Formula  Space group  System  Theory  Remark  Result
diffusion of the pair of substitutional Ru and a vacancy on Al sites along the Σ3 (112)[1-10] symmetric tilt grain boundary in CsCl-type RhAl  -  -  DFT-PBEsol  not checked against measurements; the defect's lowest form includes an antisite, and might come apart; a path might leave an antisite behind; not relaxed in its magnetic state  migration barrier along [11-1] 3.08 eV
Te-doped InSb (F-43m, 9.0×10²⁰ cm⁻³, 6.25% of Sb sites substituted)  -  periodic impurity array (q = 0), undoped r2SCAN+rVV10 latt. params., w/o SOC  TASK on r²SCAN geometries  not checked against measurements  rms electron–defect scattering matrix element of the dopant multiplied by supercell volume Ω, for q = 0.96 Å⁻¹ at 0.72 eV from the conduction band edge 37 eV Å³
hexagonal niobium nitride  P-6m2  Fe substituting for N  PBEsol on r²SCAN geometries  not checked against measurements  defect formation energy of dissolved Fe, chemical potentials set by bulk Fe and N$_2$ 8.32 eV
ligand redistribution RhCl3(g) + In(CH3)3(g) → Rh(CH3)Cl2(g) + In(CH3)2Cl(g)  -  -  r²SCAN-D4//ωB97X-D3(BJ)  not checked against measurements; a ground state's spin is unsure; part of the path wasn't followed, so the barrier may be higher  enthalpy change from the separated reactants to the singlet activated complex at 298 K -140.3 kJ mol⁻¹
4H-SiC  P63mc  vanadium (V, which isn't a vacancy) on Si's site, 4H polytype, charge 0, spin 1/2, on the quasi-cubic site of Si, about Cs symmetry, nucleus: V with 4 C at 1.95 to 1.99 Å, part of the defect and with the most spin  PBEsol on HSE06 geometries  a mean over unlike nuclei or directions; not a gapped ground state in this method  site spin magnetisation (Voronoi-cell integration) 0.918 electrons
trimethylsilylated α-cristobalite SiO$_2$(101) (2.4 OSiMe3/nm², 2.4 OH/nm²)  -  band of the symmetric C-H stretch of CH3 bonded to Si (5 modes per cell) at the reacting site after the step O-H* + SiMe3(NMe2) → O-SiMe3* + HNMe2, cell covering 1.6 square nanometres  r²SCAN+rVV10  not checked against measurements; one of several forms of this termination; the product may have lower forms  IR band intensity per simulation cell (electric field along the surface normal) 7.1 km/mol
h-BN  P63/mmc  B on N's site next to Mg on B's site, at the measured lattice, charge +2, spin 1/2, about Cs symmetry, nucleus: N with 4 B at 1.53 to 1.62 Å, 1.62 Å from the atom with the most spin  r²SCAN on HSE06 geometries  in a test radical the isotropic part was over 25% off the all-electron value  ¹⁴N Fermi contact hyperfine constant 12.1 MHz; ¹⁴N anisotropic hyperfine constant b (A∥ = a + 2b) 1.73 MHz
excess B atom in non-crystalline Ta$_{50}$C$_{25}$N$_{25}$  -  relaxed from the largest voids, site-averaged  DFT (r2SCAN)  not checked against measurements; a learned potential made the glass  solution energy relative to bulk B 0.04 eV
wurtzite gallium nitride  P6$_3$mc  Sr substituting for Ga, charge 0, spin 1/2, about Cs symmetry, nucleus: Ga with 4 N at 1.92 to 1.98 Å, 1.98 Å from the atom with the most spin  r²SCAN on HSE06 geometries  -  ⁶⁹Ga quadrupolar coupling constant C$_Q$ 24.1 MHz; site spin magnetisation (Voronoi-cell integration) -0.006 electrons
wurtzite ZnO  P63mc  Li on Zn's site next to a vacancy of Zn, charge -1, spin 1, about C1 symmetry, nucleus: O with 3 Zn at 2.00 to 2.02 Å, 3.68 Å from the atom with the most spin  PBEsol on HSE06 geometries  -  isotropic hyperfine interaction with the oxygen-17 nucleus -8.54 MHz; electron–nuclear dipolar coupling constant T for ¹⁷O (A∥ = A$_{iso}$ + 2T) -27.9 MHz; ¹⁷O nuclear quadrupole coupling e²Qq/h -2.76 MHz; site spin magnetisation (Voronoi-cell integration) 0.402 electrons
indium gallium oxide (amorphous, 1 In per 2 Ga)  -  O atom (bonded to 2 In and 1 Ga; 2.85 Å from the defect) at an O vacancy holding one H (charge -1; as H on metal; the missing O was bonded to 2 In and 1 Ga; nearest metals In at 1.9 Å, In at 1.9 Å, Ga at 1.9 Å, In at 3.3 Å and Ga at 3.5 Å)  HSE06 on r²SCAN geometries  such values missed their lab check; a learned potential made the glass; metals trap two of the electrons, and in HSE06 such forms are almost never as stable as charge +1  ¹⁷O NMR quadrupolar coupling parameter C_Q 6.18 MHz
interstitial hydrogen close to the interface between SiO$_2$ and GaN(1-100)  -  0.1 Å from interface 1 in a-SiO$_2$, bonded to 1 O for q = +1 and to 1 Si for q = -1  DFT (r2SCAN)  one site in one model; the H stays a proton, with its electrons on the stack's own atoms; its depth differs with its charge; the same calculation in HSE06 missed its lab check  disproportionation energy U_eff for 2 D^q → D^(q+1) + D^(q−1), q = 0 -0.94 eV
indium gallium oxide (amorphous, 3 In per 1 Ga)  -  O atom (bonded to 4 In at 2.15 to 2.20 Å), defect-free, melt-quenched sample 8  LAK on r²SCAN geometries  such values missed their lab check; a learned potential made the glass  ¹⁷O NMR quadrupolar coupling parameter C_Q 1.14 MHz
beta-gallium oxide  -  defect pair of Ca substituting for Ga and a vacancy on the O sublattice, charge +2, spin 1/2, on the Ga site with 4 O at a mean 1.84 Å and the O site with 3 Ga at a mean 1.91 Å, about C1 symmetry, nucleus: Ga with 4 O at 1.82 to 1.85 Å, 3.33 Å from the atom with the most spin  DD-PBE0 on HSE06 geometries  the isotropic part lacks core polarization  gallium-69 contact hyperfine constant -13.2 MHz; Ga-69 dipolar hyperfine constant A$_{dip}$ (A∥ = A$_{iso}$ + 2A_dip) 0.46 MHz
a free-standing (011) film of 8 cation layers cut from polar orthorhombic (Pca21) Hf0.5Zr0.5O2  -  polar axis c, Hf and Zr in alternate planes, with 1 × (O replaced by NH) on each face per 37 Å² cell  HSE06 on r²SCAN+rVV10 geometries  not checked against measurements  energy of the uncleaved crystal above the bulk monoclinic phase (space group P21/c) 66.5 meV per cation
amorphous mixed oxide of indium, gallium and zinc in the atomic proportions 1:3:2  -  O atom (neighbours Ga at 1.91 Å (which has 4 O), Zn at 1.96 Å (4 O), Zn at 2.11 Å (4 O), In at 2.20 Å (5 O); 2.18 Å from the defect) at an O vacancy (charge +2; the missing O was bonded to 3 Ga and 1 Zn; nearest metals Ga at 2.1 Å, Ga at 2.3 Å, Ga at 2.3 Å, Zn at 2.4 Å and Ga at 3.0 Å)  LAK on r²SCAN geometries  such values missed their lab check; a learned potential made the glass  ¹⁷O NMR quadrupolar coupling parameter C_Q -2.39 MHz; quadrupolar asymmetry parameter η$_Q$ 0.69
rhombohedral lanthanum aluminate  -  Cu substituting for Al, spin-polarized, total moment 1 μB at charge state +1 and 2 μB at charge state 0  DFT (r2SCAN)  from an extrapolated curve; such values missed their lab check  reorganization energy in charge state +1, from the optimized geometry of charge state 0 0.55 eV; HR factor, q = +1, starting at the q = 0 geometry 11
orthorhombic Al$_3$Ni  Pnma  defect pair of an interstitial C atom and a vacancy on the Al sublattice, 4c-site Al vacancy  DFT (r2SCAN)  -  relaxation volume in a 192-site supercell -0.6 Å3; minimum interatomic distance between the defect atom and Ni 1.95 angstrom; C–vacancy-centre distance 1.66 angstrom; Bader charge of the C defect atom -2.45 e
Sc,Cl-codoped polar orthorhombic Hf$_{0.5}$Zr$_{0.5}$O$_2$ (Pca2₁) with Sc on 6.25% of cation sites and Cl on 3.12% of anion sites  -  fully relaxed Hf$_{15}$Zr$_{15}$Sc$_2$O$_{62}$Cl$_2$ supercell, one special quasi-random structure  r²SCAN+rVV10  -  ECN(O) 3.4; mean interatomic distance from O to its bonded neighbors 2.140 angstrom; ECN(Cl) 3.1; mean interatomic distance from Cl to its bonded neighbors 2.459 angstrom
C_O-H complex near the a-HfO$_2$/a-InGaZnO$_4$ interface  -  depth in a-InGaZnO$_4$ = 3.1 Å, relative to interface 1  HISS  one site in one model; includes a wider rearrangement of the stack; the passivant doesn't stay bonded at the defect; not checked against measurements  H binding energy at fixed charge state q = -1 (free-atom reference, positive = bound) 4.19 eV
CH$_3$CHCHC(CH$_3$)O surface species on a NiAl(100) slab with aluminum termination  -  -  RPBE//rev-vdW-DF2  the same calculation in rev-vdW-DF2 missed its lab check  adsorption energy E$_{ads}$ (negative = bound) -2.10 eV; formation energy relative to CH$_4$(g), H$_2$O(g) and H$_2$(g) 3.86 eV
amorphous In-Ga-Zn oxide (In:Ga:Zn = 10:1:1)  -  interstitial H (charge -1)  DFT (r2SCAN)  not checked against measurements; a learned potential made the glass; without the cell's charged background, about 0.2 eV higher per unit of positive charge; with the core hole its sign may differ; some sites aren't minima in HSE06; some sites include a lasting rearrangement of the glass; most sites probably have a lower form  initial-state O 1s core-level shift (CLS) in binding energy versus the same atoms in the pristine host, averaged first over O within a 4 Å radius of the defect and then over 28 defect sites -0.09 eV; initial-state O 1s core-electron binding energy shift (ΔCEBE) from the same atoms in the defect-free host, averaged over O within 4 Å of the defect, minimum of 28 sites sampled -0.26 eV; maximum over 28 defect sites of the mean initial-state O 1s core-level binding-energy shift of O atoms within 4 Å of the defect, relative to the same atoms without the defect 0.09 eV
the aqueous cleavage of the Si-N bond of SiF3-NHSiH3 (a cluster model of silicon nitride) by OH⁻  -  1 further explicit water, etchant at 1 mol/L, associative path  PBE0-D3(BJ)/SMD//B3LYP-D4  this method missed its lab check; the change with temperature is unreliable; with so few waters the barrier may be far off; ωB97M-V's Si-N barriers are far below those from measured etch rates  log10 of the Eyring rate constant per bond (s⁻¹) at 80 °C and 1 M etchant 3.3
AlH$_3$F* → AlH$_2$F* + H* on Al/Ru-terminated RuAl(110)  -  -  harmonic transition-state theory on r²SCAN+rVV10//rev-vdW-DF2  the same calculation in rev-vdW-DF2 missed its lab check on barriers; the barrier may be too low, as DFT didn't follow the whole path; the slab's lower magnetic state isn't used  base-10 logarithm of the forward reaction rate constant in s⁻¹ at 200 °C 12.8; base-10 logarithm of the forward reaction rate constant in s⁻¹ at 300 °C 12.9; base-10 logarithm of the forward reaction rate constant in s⁻¹ at 400 °C 13.0; log10 of the backward rate constant in site⁻¹ s⁻¹ at 300 °C and unit coverages 2.0